We ran PBEsol on HSE06 geometries on a substitutional Sc impurity at the Zr site neighboring a substitutional Cl impurity at the O site in monoclinic O2Zr (No. 14) (charge +1, spin 1/2, on the O site with 3 Zr at a mean 2.09 Å, about C1 symmetry, nucleus: Zr with 7 O at 2.04 to 2.27 Å, 2.18 Å from the atom with the most spin) (remark: this charge is never the stable one; the isotropic part lacks core polarization) and found that its ⁹¹Zr dipolar hyperfine term T (A∥ = a_iso + 2T) is 0.40 MHz.